Computed values

Crystal & Case & Functional & Remark & Result \\
\hline
elementary step CH3Cl* + * → CH3* + Cl* on Mo3Si(110) with Si termination & - & optB88-vdW//rev-vdW-DF2 & not checked against measurements & energy of reaction with all species adsorbed separately -1.24 eV \\
an isolated pair of neutral Cu and Mo atoms & lowest electronic state found, relative to the separate atoms & scalar-relativistic PBE0 & not checked against measurements & E_int at R = 0.3 Å 7818.4 eV; E_int at R = 0.35 Å 5254.7 eV; E_int at R = 0.4 Å 3646.0 eV; E_int at R = 0.45 Å 2595.9 eV; E_int at R = 0.5 Å 1905.0 eV; E_int at R = 0.6 Å 1031.5 eV \\
hydrogenated amorphous silicon carbonitride (SiCN:H) with 21% H (modelled as Si46N32C26H28) & one Ar atom, at one cell's bottleneck, in a ring of 8 Si, 4 C and 4 N atoms, centred 1.57 Å from the nearest atom of the undisturbed glass, closest contact Ar to H 2.12 Å & r²SCAN+rVV10 & not checked against measurements; the glass is a bond-switching model & permeation energy barrier ΔE_perm (top of the easiest pathway through the glass, with the free gas as zero) 1.99 eV; migration energy E_m (deepest site to the peak of the lowest-barrier path across the glass) 2.29 eV; zero-point contribution to the permeation barrier 0.03 eV \\
the reaction CH3CHCHCH2* → CH2CHCHCH2* + H* on Ir(211) & - & rev-vdW-DF2 & - & r(C···H) of the scissile bond in the transition structure 1.50 Å; imaginary frequency of the transition state (magnitude, rigid slab) 843 1/cm; Bader charge on the adsorbate in the transition state (net) -0.06 e; change in forward activation energy on including zero-point energy -0.14 eV \\